Task: estimate the HSE06 result for Sr2Mg2ZnAg3Si4 (Cm, No. 8) (remark: doubtful: it includes the strain energy of another functional's geometry).
Answer: energy of formation -0.18 eV per atom

Task: estimate the r2SCAN+rVV10 result for SiC (P-6m2, No. 187) (ε_[11-20] = +1%, uniaxial).
Answer: mean transverse strain -0.199 %

Q: What does PBEsol give for In2Ga2AsP2Sb (P2, No. 3) (-1% isotropic strain within the (100) plane)?
A: The volume is 25.1 Å³ per atom.

Q: What does r2SCAN give for In4Sb3As (P3m1, No. 156)?
A: The energy of formation is -0.25 eV per atom.

Q: What does HSE06 give for LiNaMoO4 (I-4, No. 82)?
A: The calculated band gap is 6.16 eV.

Task: estimate the r2SCAN+D3(BJ) result for CrVO4-type InPO4 (Cmcm) (remark: doubtful: it relaxed to a cell whose proportions differ from the given one's by over 8%).
Answer: calculated smallest direct gap 3.716 eV

Q: What does HSE06 give for Mg3CuNi2In3 (P-62m, No. 189)?
A: The volume is 17.1 Å³ per atom.

Task: estimate the HSE06 result for BiSeO (I4/mmm).
Answer: calculated band gap 1.06 eV

Task: estimate the PET-MAD-S 1.6 (machine-learned potential) result for Zn2YSi2 (P4/mmm).
Answer: highest zone-centre vibration of the computed cell 467.0 cm⁻¹

Q: What does r2SCAN give for Ca2HfTaSb4 (P2/m)?
A: The density is 7.122 g/cm³, the mean distance to the nearest neighbour is 2.934 Å, the lattice constant a is 7.145 Å, the lattice constant b is 4.115 Å, the lattice constant c is 7.720 Å and the β of the conventional cell is 107.9 °.

Task: estimate the HISS result for MgCd2Hg2Se5 (I-4m2, No. 119) (ε_[110] = -2.4%, uniaxial).
Answer: calculated band gap 1.25 eV

Q: What does PBEsol give for BaPdZn2 (R-3m, No. 166)?
A: The resistivity times mean free path, ρλ (mean over directions) is 14.20 10⁻¹⁶ Ω m², the resistivity times mean free path, ρλ (in the basal plane) is 11.35 10⁻¹⁶ Ω m², the resistivity times mean free path, ρλ (along c) is 28.54 10⁻¹⁶ Ω m², the Poisson's ratio (Hill average) is 0.362, the longitudinal speed of sound in a polycrystal is 3.381 km/s and the transverse speed of sound in a polycrystal is 1.571 km/s.